Calculations on orthorhombic lanthanum chromite (temperature: 600) with r2SCAN+U yield a 4-phonon to total scattering rate ratio τ_4ph⁻¹/τ_tot⁻¹ for heat-carrying modes (phonon BTE, r2SCAN+U, 600 K) of 11.6 % and a thermal-conductivity-weighted median phonon mean free path Λ50 at 600 K (Boltzmann transport, r2SCAN with Hubbard U) of 19.3 nm.
Calculations on Cr2BaSi2O7 [Pnma] (temperature: 600) with r2SCAN+U yield a 4-phonon to total scattering rate ratio τ_4ph⁻¹/τ_tot⁻¹ for heat-carrying modes (phonon BTE, r2SCAN+U, 600 K) of 19.8 % and a thermal-conductivity-weighted median phonon mean free path Λ50 at 600 K (Boltzmann transport, r2SCAN with Hubbard U) of 5.8 nm.
With r2SCAN+U, we obtain for yttrium gallium chromium oxide (Y3Ga3Cr2O12) [Ia-3d] (temperature: 600) a 4-phonon to total scattering rate ratio τ_4ph⁻¹/τ_tot⁻¹ for heat-carrying modes (phonon BTE, r2SCAN+U, 600 K) of 4.8 %.